DFT results

## Al3Lu (Pm-3m), random distribution of aluminum vacancies, 5.8 per 100 lattice sites, or 8% of the Al sites
DFT-PBEsol results
typical nearest-neighbor distance d(Lu–Lu): 4.10 Å
typical nearest-neighbor distance from Lu to Al: 2.92 Å
typical nearest-neighbor distance d(Al–Al): 2.90 Å